{"formula": "solid Sn(C8H21N2Si2)2 (C8H21N2Si2 has SMILES CC(=N[Si](C)(C)C)[N-][Si](C)(C)C)", "case": "molecular crystal, space group Pbcn, 4 formula units per primitive cell", "xc": "PBE0-D4//rev-vdW-DF2", "remark": "the same calculation in rev-vdW-DF2 missed its lab check on differences between like compounds", "magnitude of the static lattice energy (vibrations neglected) [kJ/mol]": 124.4, "subl. enthalpy (298 K, ΔE_static − 2RT approximation) [kJ/mol]": 119.4, "change in D4 dispersion energy on sublimation (static, gas minus crystal) [kJ/mol]": 145.4}
{"formula": "gaseous WF5(NMe2)", "xc": "PBE0-D3(BJ)", "molecular dipole moment [D]": 5.42, "HOMO level [eV]": -8.25, "computed E_gap (HOMO-LUMO) [eV]": 4.47, "zero point energy [kJ/mol]": 246.9, "standard absolute molar entropy, 298 K [J/(mol K)]": 448, "strongest infrared absorption peak, harmonic wavenumber [cm⁻¹]": 681}
{"formula": "wurtzite AlN with Zn on 12.5% of the cation sites and Sn on 12.5% of the cation sites", "case": "stress-free, one quasi-random Al36Zn6Sn6N48 cell, single domain", "xc": "r2SCAN meta-GGA", "remark": "not checked against measurements", "piezoelectric stress coefficient e33 [C/m2]": 1.39, "piezoelectric stress coefficient e31 [C/m2]": -0.60, "piezoelectric stress coefficient e15 [C/m2]": -0.34, "e31,f [C/m2]": -1.01}
{"formula": "bare W(110) surface", "case": "one impact of a neutral 25 eV Cl atom, launched straight down at a 0 K slab, toward a spot 0.1 Å from the highest W atom, on a line 0.10 Å from a top W and 1.48 Å from another W 2.1 Å below the top", "xc": "r2SCAN molecular dynamics", "remark": "one trajectory, not a mean", "E_kin of the remaining atoms at the final time step (312 fs) [eV]": 4.84, "final potential energy gain after 312 fs [eV]": 5.36, "final energy loss to the surrounding solid through damping after 312 fs [eV]": 2.36}
{"formula": "gas-phase reaction TaEt5 + H2S → TaEt4(SH) + C2H6", "xc": "r2SCAN-D4//PBE0-D3(BJ)", "remark": "not checked against measurements; the barrier from the reactants' complex may be much higher", "ΔH‡ (298 K), one step, relative to separated reactants [kJ/mol]": 15.9}
{"formula": "a-InGaZnO4 obtained at a quenching rate of 3 K ps⁻¹", "case": "O atom (bonded to 3 In and 1 Ga; 3.85 Å from the defect) at interstitial H (charge +1; as a hydroxyl; nearest metals Ga at 2.3 Å, Ga at 2.4 Å, In at 2.6 Å, Ga at 3.0 Å and Ga at 3.0 Å)", "xc": "LAK on r2SCAN geometries", "remark": "such values missed their lab check; a learned potential made the glass", "oxygen-17 quadrupolar coupling C_Q [MHz]": 4.03}
{"formula": "aqueous [Ru(NH3)4(OH)(H2O)]²⁺", "case": "octahedral, doublet", "xc": "ωB97M-V/SMD//B3LYP-D4 with 12 explicit outer waters", "total charge on the outer waters from IAO population analysis [e]": 0.20}
{"formula": "single Sb atom on freestanding monolayer 1H-WSe2 with an O_Se substitutional defect in the upper face", "case": "at the saddle point for penetration through the sheet", "xc": "r2SCAN+rVV10", "sheet deformation energy [eV]": 6.85}